Computed values

We ran HSE06 on r2SCAN geometries on an O atom (bonded to 3 In and 1 Zn; 3.17 Å from the defect) at interstitial H (charge +1; as a hydroxyl; nearest metals Zn at 2.4 Å, In at 2.5 Å, Zn at 2.5 Å, In at 2.6 Å and In at 2.6 Å) in amorphous InGaZnO_x (In/Ga/Zn molar ratio 4/2/3) (remark: such values missed their lab check; a learned potential made the glass) and found that its C_Q(¹⁷O) is -4.01 MHz.
When Pca2₁ ZrO2 with Ce on 12.5% of the cation sites, clustered on neighbouring sites (no applied stress, Zr28Ce4O64 model cell, single-domain crystal, axis convention: 1 the longest axis, 3 parallel to P on the fluorite-referenced branch) is calculated with r2SCAN meta-GGA (remark: not checked against measurements), the C44 is 79 GPa, the C55 is 72 GPa and the C66 is 105 GPa.
When an O atom (bonded to 2 In; 3.77 Å from the defect) at an O vacancy holding one H (charge -1; as H on metal; the missing O was bonded to 3 In; nearest metals In at 1.6 Å, In at 2.1 Å, Ga at 3.1 Å, In at 3.5 Å and In at 3.6 Å) in In-Ga-O in the amorphous phase (In:Ga at. ratio 1:1) is calculated with r2SCAN meta-GGA (remark: not checked against measurements; a learned potential made the glass; it may ionize in a larger cell; metals trap two of the electrons, and in HSE06 such forms are almost never as stable as charge +1; without the cell's charged background, about 0.2 eV higher per unit of positive charge; with the core hole its sign may differ), the initial-state ΔBE(O 1s) vs. the O mean in the defect-free film is -1.01 eV and the initial-state O 1s core-level shift (CLS) from the same atom's binding energy in the pristine structure is 0.09 eV.
When (211) cleavage of Cu (No. 225) (bulk interplanar distance at the cut d = 0.73 Å) is calculated with r2SCAN meta-GGA, the normal traction Tn at rigid opening δ = 1.05 Å is 17.7 GPa, the normal traction Tn at rigid opening δ = 1.4 Å is 13.4 GPa, the normal traction Tn at rigid opening δ = 1.9 Å is 8.18 GPa, the normal traction Tn at rigid opening δ = 2.6 Å is 3.83 GPa and the normal traction Tn at rigid opening δ = 3.6 Å is 0.97 GPa.
We ran r2SCAN meta-GGA on an ordered alloy formed by replacing 1 out of every 4 As atoms with P in GaAs (No. 216) (Ga4As3P (P-43m), uncharged cell, pure shear stress on (111) along [11-2], other stresses zero) (remark: not checked against measurements; another distortion may set in much earlier; earlier instabilities weren't tested) and found that its ideal shear strength τ_max (first peak of true stress vs. strain) is 6.70 GPa, its engineering shear strain γm corresponding to the stress maximum is 42 % and its relative change in theoretical shear strength compared with the undoped material is 5.4 %.
When decomposition of adsorbed CH3NH2 to adsorbed CH3 and adsorbed NH2 on Al/Co-terminated CoAl(110) is calculated with optB88-vdW//rev-vdW-DF2 (remark: the same calculation in rev-vdW-DF2 missed its lab check), the ETS − EIS, with the adsorbed reactant as initial state is 2.05 eV and the ETS − E(gas-phase reactant) is 0.96 eV.
When the aqueous conversion of [Ce(NO3)(H2O)8]²⁺ (capped square antiprismatic, doublet, ligand bound by 1 O) to [Ce(NO3)(H2O)7]²⁺ (capped square antiprismatic, doublet, ligand bound by 2 O) (balanced by liquid water; ligand, in any protonation state: nitrate) is calculated with ωB97M-V/SMD//B3LYP-D4 with no outer waters (remark: not checked against measurements), the change in standard Gibbs free energy at 25 °C is -13.2 kJ mol⁻¹.
We ran harmonic transition-state theory on RPBE//rev-vdW-DF2 on RhH(CO)2(ads) → RhH(CO)(ads) + CO(ads) on Rh(111) and found that its 200 °C forward rate constant, log10(k/s⁻¹) is 12.0, its 300 °C forward rate constant, log10(k/s⁻¹) is 12.2, its 400 °C forward rate constant, log10(k/s⁻¹) is 12.4 and its log10 of the backward rate constant in site⁻¹ s⁻¹ at 300 °C and unit coverages is 12.4.
When a Si atom (in C3H9Si; bonded to 3 C, and to O of the surface) of the adsorbed product of the step O-H* + SiMe3(NMe2) → O-SiMe3* + HNMe2 on (0001)-oriented hexagonal La2O3 with a hydroxylated surface carrying 10.0 OH sites per nm² (adsorbate coverage of 0.83 per nm²) is calculated with r2SCAN ΔSCF on r2SCAN+rVV10 geometries (remark: not checked against measurements; one of several forms of this termination; the surface is metastable, as it has a lower form; the product may have lower forms), the initial-state part of the Si 2p3/2 shift (relative to Si bonded to N and 3 C in gaseous SiMe3(NMe2)) is -0.43 eV.
We ran r2SCAN meta-GGA on a copper dopant on a zinc site next to a vacancy on the oxygen sublattice in wurtzite ZnO (net charge +1 e) (remark: such values missed their lab check, which had only other elements) and found that its initial-state shift in Zn 2p core-electron binding energy (ΔCEBE) from its perfect-crystal value, for a single atom 2.9 Å from the defect center is 1.40 eV, its mean initial-state Zn 2p binding energy shift of 2 atoms at 3.0 Å from the defect centre, relative to the pristine crystal is 1.53 eV, its mean initial-state Zn 2p binding energy shift of 3 atoms at 3.2 Å from the defect centre, relative to the pristine crystal is 0.28 eV, its initial-state shift in Zn 2p core-electron binding energy (ΔCEBE) from its perfect-crystal value, for a single atom 3.7 Å from the defect center is 0.13 eV and its mean initial-state Zn 2p binding energy shift of 2 atoms at 3.9 Å from the defect centre, relative to the pristine crystal is 0.29 eV.
When RuOF3* → RuOF2* + F* on Ru(0001) is calculated with r2SCAN+rVV10//rev-vdW-DF2 (remark: this method puts whole depositions too far uphill), the energy change of the surface reaction, each species adsorbed on its own is -0.17 eV.
When Ru(chd)(CO)3 adsorbed on Ru/Si-terminated CsCl-type RuSi(110) (chd: 1,3-cyclohexadiene) is calculated with optB88-vdW//rev-vdW-DF2 (remark: the same calculation in rev-vdW-DF2 missed its lab check), the adsorption energy ΔE_ads (exothermic negative) is -0.72 eV and the formation energy taking Ru(s), CH4(g), H2O(g) and H2(g) as the reference states is 10.97 eV.
We ran HSE06-D3(BJ)//r2SCAN+rVV10 on the etch step CF4(g) → CF3 (on 1 Ni and 1 O) + F (on 1 Ni) (CF4 breaking its C-F bond) on bare NiO(100) (1.38 nm² cell) (remark: not checked against measurements; its electronic state is in doubt; no Hubbard U) and found that its energy of adsorption before the reaction step (negative if bound) is -0.20 eV and its energy of reaction, separated reactants to product is -0.04 eV.
When N2 adsorbate on an unpassivated Si0.5Ge0.5(100) substrate, p(2×2) buckled-dimer reconstruction (molecularly adsorbed at 0.82 per nm²) is calculated with ωB97M-V//r2SCAN+rVV10 (remark: the same calculation in r2SCAN+rVV10 missed its lab check; one random arrangement of the alloy), the adsorbate binding energy Eb (more negative = stronger binding) is -0.06 eV.
We ran r2SCAN+rVV10 on an F atom (in CHF2; bonded to C; one of 2 alike) of reacted CF2 (turned into CH2F2O (with H2O from the slab, with no bond to the surface)) on amorphous Al2O3 surface at a coverage of 7.2 OH per nm² (adsorbate coverage of 0.90 per nm²) (remark: one small patch, and a learned potential made the glass; the surface is metastable, as it has a lower form; other products may be lower) and found that its fluorine–carbon bond length is 1.37 Å and its height relative to the topmost heavy atom of the surface before adsorption is 0.4 Å.
When a phosphorus dopant on a silicon site next to a zirconium dopant on a silicon site in α-quartz SiO2 (net charge +1 e) is calculated with r2SCAN meta-GGA, the Bader charge on a single O atom at 3.0 Å from the defect centre is -1.62 e, the Bader charge on a single O atom at 3.1 Å from the defect centre is -1.43 e, the Bader charge on a single Si atom at 3.4 Å from the defect centre is 3.23 e, the Bader charge on a single Si atom at 3.6 Å from the defect centre is 3.22 e, the Bader charge on a single Si atom at 3.8 Å from the defect centre is 3.23 e and the Bader charge on a single Si atom at 4.1 Å from the defect centre is 3.22 e.